Simulation summary

RPBE ΔSCF on r²SCAN+rVV10 geometries gives a surface Ru atom (bonded to 6 Al and 4 Ru, and to C of the adsorbate; 0.1 Å above the adsorbate-free surface's top heavy atom; Ru-Al 2.54 to 2.64 Å, Ru-Ru 2.92 to 3.11 Å, Ru-adsorbate C 2.29 Å) beside reacted W(CO)6 (split into C4O4W (on Al and Ru) and 2 × CO (on Ru)) on RuAl(110) (clean surface) (surface concentration Γ = 1.00 nm⁻²) (remark: its lab check passed, but had no case like this; other products may be lower) a binding energy offset of the ruthenium 3d5/2 photoemission peak from the substrate's own peak of -0.08 eV.
PBEsol ΔSCF on r²SCAN+rVV10 geometries gives a Ru atom (bonded to 4 O) of intact adsorbed RuO4 on bare (110)-oriented tungsten surface (surface concentration Γ = 0.88 nm⁻²) (remark: not checked against measurements; partly dissociated, with a bond stretched by over 18%; at best metastable, as a reacted form is lower; less sure for a transition metal in a compound) a ruthenium 3d5/2 core-electron binding energy shift (ΔCEBE) from Ru bonded to 4 O in gaseous RuO4, after addition of the work function of the surface without adsorbate of -9.27 eV.
HSE06 ΔSCF on r²SCAN+rVV10 geometries predicts that a Ru atom (in C7H9Ru; bonded to 5 C, and to 2 O of the surface) of the adsorbed product of the step O-H* + Ru(EtCp)(dmpd) → O-Ru(EtCp)* + Hdmpd (dmpd = 2,4-dimethylpentadienyl) on α-cristobalite SiO2(101) surface with 4.9 single silanol groups per nm² (surface concentration Γ = 0.61 nm⁻²) (remark: not checked against measurements; the product may have lower forms; less sure for a transition metal in a compound) has a core-level Ru 3d5/2 binding-energy shift (relative to Ru bonded to 10 C in gaseous Ru(EtCp)(dmpd)) of 0.65 eV.
r²SCAN ΔSCF on r²SCAN+rVV10 geometries predicts that a Ru atom (bonded to 4 O) of gaseous ruthenium tetroxide (RuO4) (isolated, in vacuum) (remark: its lab check passed, but lacked some of these elements; functionals disagree widely; less sure for a transition metal in a compound) has a core-level Ru 3d5/2 binding-energy shift (relative to Ru bonded to 10 C in gaseous RuCp2) of 9.88 eV, an initial-state part of the Ru 3d5/2 shift (relative to Ru bonded to 10 C in gaseous RuCp2) of 8.72 eV and a final-state (screening) part of the Ru 3d5/2 shift (relative to Ru bonded to 10 C in gaseous RuCp2) of 1.16 eV.
PBEsol ΔSCF on r²SCAN+rVV10 geometries predicts that a Ru atom (bonded to 6 C, and to 3 Ir of the surface) of intact adsorbed RuCp2 on bare Ir(111) (coverage 0.98 per nm²) (remark: not checked against measurements; partly dissociated, with a bond stretched by over 18%; at best metastable, as a reacted form is lower; less sure for a transition metal in a compound) has a core-level Ru 3d5/2 binding-energy shift (relative to Ru bonded to 10 C in gaseous RuCp2, after adding the adsorbate-free surface's work function) of -0.33 eV.
RPBE ΔSCF on r²SCAN+rVV10 geometries predicts that a Ru atom (in C8H8O2Ru; bonded to 6 C, and to 2 Ru of the surface) of reacted tricarbonyl(1,3-cyclohexadiene)ruthenium (split into C8H8O2Ru (on Ru) and CO (on Ru)) on bare (0001)-oriented ruthenium surface (surface concentration Γ = 0.99 nm⁻²) (remark: not checked against measurements; other products may be lower; less sure for a transition metal in a compound) has a core-level Ru 3d5/2 binding-energy shift (relative to Ru bonded to 7 C in gaseous Ru(chd)(CO)3, after adding the adsorbate-free surface's work function) of -2.25 eV.
r²SCAN ΔSCF on r²SCAN+rVV10 geometries gives a Ru atom (in O3Ru; bonded to 3 O, and to 2 Si of the surface) of reacted RuO4 (split into O2Ru (on Si) and 2 × O (on Si)) on Si(100)-(2×1), with one H on each dimer atom (coverage 0.85 per nm²) (remark: not checked against measurements; other products may be lower; less sure, as electrons probably drifted into a level that the hole pulls down; less sure for a transition metal in a compound) a Ru 3d5/2 BE shift from Ru with 4 bonded O neighbors in RuO4 vapor of -11.20 eV and a final-state relaxation contribution to the Ru 3d5/2 chemical shift from ruthenium bonded to 4 oxygen atoms in the free RuO4 molecule of -3.32 eV.